Simulation summary

chalcopyrite-type CuPN₂, ε_[110] = +1.5%, uniaxial by HSE06 => calculated smallest direct gap 3.692 eV